Calculations on Al(CH3CH(CH2)CH3)2(hfac) adsorbed on Al-terminated θ-CuAl2(001) (hfac: hexafluoroacetylacetonate) with detailed balance with unit sticking on rev-vdW-DF2 (remark: this method missed its lab check on binding energies) yield a lg(k_des/s⁻¹) at T = 200 °C of -8.0, a lg(k_des/s⁻¹) at T = 300 °C of -3.0 and a lg(k_des/s⁻¹) at T = 400 °C of 0.5. Calculations on the reaction H2* → 2 H* on Ni/Si-terminated NiSi(111) precovered with 2.6 Si per nm² (simulation cell of 1.16 nm² in the surface plane) with harmonic transition-state theory on RPBE//rev-vdW-DF2 yield a log10 of the forward rate constant in s⁻¹ at 200 °C of 3.5, a log10 of the forward rate constant in s⁻¹ at 300 °C of 4.5, a log10 of the forward rate constant in s⁻¹ at 400 °C of 5.1, a log10 of the reverse rate constant in s⁻¹ at 300 °C, per site at unit coverages of 3.2 and a log10 of the reactive sticking coefficient at 300 °C of -7.2. Calculations on an isolated neutral F–As atom pair (lowest state found, E(AB) − E(A) − E(B)) with scalar-relativistic MP2 (remark: not checked against measurements; less sure, as one determinant describes the pair poorly) yield an interaction potential at an internuclear distance of 0.25 Å of 3657.4 eV. Calculations on the reaction Si-N + H2O → Si-OH + H-N of one molecule with one Si-N bond in SiOCN (amorphous, 11 at% H, model formula Si₄₀O₄₀N₁₈C₁₀H₁₄) (attack on Si bonded to 3 O and 1 N, at one 1.68 Å bond chosen for a low-energy TS, the leaving N linked to 1 H and 2 Si with angles of 118° and 125° to that bond) with r²SCAN+rVV10 (remark: not checked against measurements; the glass is a bond-switching model) yield a pre-reaction complex (PRC) formation energy from the free gas molecule and the empty glass host of -0.67 eV. With scalar-relativistic ωB97M-V, we obtain for an isolated pair of neutral Cs and Tl atoms (lowest electronic state found, relative to the separate atoms) (remark: not checked against measurements; lacks spin-orbit coupling, which matters here) an interaction potential at an internuclear distance of 1.2 Å of 164.1 eV, an interaction potential at an internuclear distance of 1.3 Å of 110.7 eV, an interaction potential at an internuclear distance of 1.4 Å of 76.06 eV, an interaction potential at an internuclear distance of 1.5 Å of 52.99 eV, an interaction potential at an internuclear distance of 1.6 Å of 37.31 eV and an interaction potential at an internuclear distance of 1.8 Å of 18.89 eV. With rev-vdW-DF2, we obtain for Bi/1H-TaS₂ free-standing monolayer with one S2 double vacancy, both S atoms of a column removed (one Bi atom) (relaxed adsorption geometry) a net Bader charge of Bi of 0.34 e, an atomic moment of bismuth by Hirshfeld analysis of 0.00 μB, a total spin moment of the cell of 0 μB and a minimum Bi–Ta separation of 3.05 Å. Calculations on vinyltrimethylsilane adsorbed on α-cristobalite SiO2(101) with 4.9 single silanols per nm² (molecular adsorption, coverage 0.61 nm⁻²) with r²SCAN+rVV10 yield a shortest nonbonded C···H distance between adsorbate C and surface H of 2.18 Å and a maximum change in Si–C bond length upon adsorption of 0.012 Å. With DFT (PBEsol), we obtain for W at the Σ13 (431)[1̄11] STGB in bcc Mo (1 solute atom per 1.01 nm²) (remark: the same calculation in r2SCAN missed its lab check) an impurity segregation energy from substitutional solution in bulk molybdenum, energetically most favourable site (negative if bound) of 0.02 eV. Calculations on the gas-phase dissociative electron attachment e⁻ + BCl2(NHMe) → BCl(NHMe)⁻ + Cl with CCSD(T)//ωB97X-D3(BJ) (remark: not checked against measurements) yield a thermodynamic energy threshold E_thr at 0 K of 4.41 eV. With optB88-vdW on rev-vdW-DF2 geometries, we obtain for an ordered monolayer of the thiol C10H5F17S (R-SH → RS* + ½ H2, R = 1H,1H,2H,2H-perfluorodecyl) on bare W(110) (2.83 molecules per nm², 1 per cell) (remark: not checked against measurements; noisy by about 0.05 eV) a work function of the bare surface of 5.08 eV. With r²SCAN+rVV10, we obtain for the reaction [C4H9S]* + RuCp2 → C5H5* + [C4H9S]Ru(C5H5) (RuCp2 = bis(cyclopentadienyl)ruthenium) at a full inhibitor layer of butanethiol (bound by BuSH → C4H9S* + ½ H2; 6.1 per nm²) on bare Cu(111) (1.48 nm² cell) (remark: not checked against measurements; a surface atom is drawn up, over an unknown barrier; an inhibitor lifts off the surface, over an unknown barrier; from a constrained structure, not a true saddle; its electronic state is in doubt) an ETS − E(separated reactants) of 5.10 eV and an activation energy from the adsorbed state of 5.48 eV. Calculations on V_O near the a-HfO₂/a-In₃GaZn₂O₈ interface (6.4 Å from interface 1 in a-In₃GaZn₂O₈, coordinated by 1 Ga, 2 In and 1 Zn) with HSE06 hybrid DFT (remark: one site in one model; this method missed its lab check) yield an A_iso(69Ga) of the atom with the highest spin population, q = +1 of 2152.7 MHz. Calculations on •Si≡(Ge,O,Si) dangling bond near the interface of the HfO₂/SiO₂/Si₀.₅Ge₀.₅(001) stack with the Si₀.₅Ge₀.₅ strained to Si (0.7 Å into the Si0.5Ge0.5 from interface 1, the upper (001) face of Si0.5Ge0.5 against SiO2, total charge 0, reaction: Si• + H2 → Si-H + H) with r2SCAN meta-GGA (remark: one path at one site in one model; the released atom ends up bonded, not free; the same calculation in HSE06 missed its lab check) yield an EIS relative to neutral DB + H₂(g) of 0.08 eV, an apparent activation energy relative to the separated neutral dangling bond and gas-phase H₂ of 0.93 eV, a final-state energy, EFS, with the bare neutral dangling bond and H₂ in the gas phase as the energy zero of 0.27 eV and a reaction energy for infinitely separated reactants and products of 1.12 eV. Calculations on the etch step NF3(g) → F (on 1 Ti) + NF2 (on 1 Ti) (NF3 breaking its N-F bond) on bare TiC(100) (1.21 nm² cell) with r²SCAN+rVV10 (remark: a structure isn't fully relaxed) yield a Bader charge of the reacting Ti atom in the activated complex of 1.84 e, a Bader charge of the reacting C atom in the activated complex of -1.71 e, a Bader charge of the reacting N atom in the activated complex of 0.80 e and a Bader charge of the reacting F atom in the activated complex of -0.44 e. With HSE06 on r²SCAN geometries, we obtain for an O atom (neighbours Ga at 1.84 Å (which has 5 O), Zn at 2.00 Å (5 O), In at 2.20 Å (5 O), In at 2.20 Å (6 O); 2.96 Å from the defect) at an O vacancy (charge +1; the missing O was bonded to 2 In and 2 Ga; nearest metals In at 2.0 Å, In at 2.4 Å, Ga at 2.4 Å, Ga at 2.7 Å and Zn at 3.1 Å) in amorphous multicomponent oxide with In, Ga and Zn cations in a mole ratio of 2:3:1 (remark: not checked against measurements; a learned potential made the glass; it may ionize in a larger cell; this form is never the stable one in HSE06) a ¹⁷O a_iso of -57.5 MHz, a ¹⁷O hyperfine principal value (smallest in magnitude) of -50.1 MHz, an intermediate-magnitude principal value of the ¹⁷O hyperfine tensor of -50.1 MHz and a largest-magnitude ¹⁷O A-tensor principal component of -72.2 MHz. With r2SCAN meta-GGA, we obtain for an In atom (bonded to 5 O; to 6 O without the defect; 3.88 Å from the defect) at an O vacancy (charge +2; the missing O was bonded to 4 In; nearest metals In at 2.1 Å, In at 2.2 Å, In at 2.3 Å, In at 2.7 Å and In at 3.5 Å) in amorphous In₂O₃ (remark: such values missed their lab check, which had only other elements; a learned potential made the glass; the structure isn't a minimum in HSE06; includes a lasting rearrangement of the glass) a ¹¹⁵In quadrupolar coupling constant C_Q of 240 MHz and an EFG asymmetry parameter η of 0.35. With rev-vdW-DF2//r²SCAN+rVV10, we obtain for the reaction [C6H13S]* + MoCl5 → Cl* + [C6H13S]MoCl4 at a full inhibitor layer of hexanethiol (bound by HexSH + OH* → C6H13S* + H2O; 4.5 per nm²) on a-Al₂O₃ (7.2 OH/nm²) (lateral cell area: 1.11 nm²) (remark: not checked against measurements; from a constrained structure, not a true saddle; one patch of a glass that a learned potential made; the slab has a lower form; the top may be a constrained point on the way into the layer) an ETS − E(separated reactants) of 0.36 eV. With harmonic transition-state theory on RPBE//rev-vdW-DF2, we obtain for the surface step CH₃NC(CH₃)NC* + O* → CH₂NC(CH₃)NC* + OH* on the (111) face of iridium a base-10 logarithm of the per-site forward rate constant in s⁻¹ at 200 °C and unit coverages of -0.6, a base-10 logarithm of the per-site forward rate constant in s⁻¹ at 300 °C and unit coverages of 1.7, a base-10 logarithm of the per-site forward rate constant in s⁻¹ at 400 °C and unit coverages of 3.3 and a log10 of the reverse rate constant in s⁻¹ at 300 °C, per site at unit coverages of 1.5. With r2SCAN meta-GGA, we obtain for a Ga atom (with a share of the trapped electrons; neighbours O at 1.89 and 1.90 Å; H at 1.58 Å; nearest metal Ga at 2.40 Å; 1.3 Å from the defect) at an O vacancy holding one H (charge -1; as H on metal; the missing O was bonded to 2 Ga and 1 Zn; nearest metals Ga at 1.3 Å, Ga at 2.0 Å, Zn at 2.1 Å, Ga at 3.1 Å and Ga at 3.3 Å) in amorphous Ga-Zn mixed oxide with a molar Ga-to-Zn ratio of 2:1 (remark: such values missed their lab check; a learned potential made the glass; metals trap two of the electrons, and in HSE06 such forms are almost never as stable as charge +1) a NQCC C_Q for Ga-71 of -21.0 MHz and an EFG asymmetry parameter η of 0.89. With RPBE//rev-vdW-DF2, we obtain for the reaction Ru(PhEt)* → Ru(cyclo[C(CHCH3)CHCHCHCHCH])* + H* on Ru(10-11) (PhEt: ethylbenzene) an energy barrier for the surface reaction from the adsorbed initial state of 0.82 eV. Calculations on N replacing O (NO) in C-type Y₂O₃ (each chemical potential set to the energy per atom of the pure element) with rev-vdW-DF2 with HSE06 band edges (remark: not checked against measurements) yield a midgap formation energy of 5.13 eV and a lowest-formation-energy charge state at midgap of -1 e. With r²SCAN+rVV10, we obtain for wurtzite GaN with Sc on 33.3% of the cation sites ((0001) film at -1% biaxial strain, one quasi-random Ga32Sc16N48 cell) (remark: this method missed its lab check) a basal-plane high-frequency permittivity ε∞,11, 3 ∥ c of 5.71 and an electronic dielectric constant along [0001] of 5.90. Calculations on N on O's site in amorphous In-Ga oxide (In:Ga = 1:5) (at an O site originally bonded to Ga at 1.87 Å, Ga at 1.94 Å, In at 2.16 Å, Fermi level at the conduction band minimum, against ½N2 and ½O2) with HISS (remark: a learned potential made the glass; not checked against measurements, and a related check on crystals missed; one site in one model) yield a formation energy at charge -1 of 2.60 eV. Calculations on the mean line of the regular Zr atoms inside the monoclinic ZrO2 in a stack of monoclinic ZrO₂(001)/amorphous SiO₂ stack with r²SCAN ΔSCF on HSE06 geometries (remark: one small model of the interface) yield a difference of the Zr 3d binding energy from that of gaseous ZrF4 (the solid's counted from the valence band maximum of monoclinic ZrO2, and the gas's from the vacuum level) of -11.21 eV.